Calculated properties

Task: estimate the r²SCAN+rVV10 result for BaNi3 (space group R-3m) (+2% uniaxial strain along [0001]).
Answer: average volume per atom 19.2 Å3/atom

Q: What does r2SCAN give for triclinic Mo8FeW (space group P-1, no. 2) (remark: not the ground state)?
A: The average volume per atom is 15.4 Å3/atom.